Calculated properties

Cr substituting for Ga at an a-type threading edge dislocation (TED) in GaN (gallium mononitride) (P63mc) (Burgers vector 1/3⟨11-20⟩, line along [0001], glide plane (1-100), core structure: 8 ring, one defect per 10.4 Å of line) was studied in r²SCAN, where its distance from Cr to its nearest atom (at the core, charge 0) equals 1.85 Å, its Löwdin charge of Cr (at the core, charge 0) equals 1.20 e, its Hirshfeld moment of Cr (at the core, charge 0) equals 2.57 μB, its distance of its best site from the core's centre (charge 0) equals 0.3 Å and its excess Voronoi volume of its best site in the clean core (charge 0) equals 6.8 %.
Cr interstitial in a-Si3N4 (charge 0, mean over cells' lowest sites) was studied in r²SCAN (remark: this method missed its lab check; a learned potential made the glass; the guest binds to a flaw of the glass in some cells), where its distance from Cr to its nearest atom equals 1.99 Å.
Within PBEsol, Cr on W's site at the ⟨100⟩ edge dislocation in W (Im-3m) (Burgers vector ⟨100⟩, line along ⟨011⟩, glide plane (011), one defect per 8.9 Å of line) is found to have a distance from Cr to its nearest atom (in the bulk) of 2.70 Å and a Löwdin charge of Cr (in the bulk) of 0.35 e.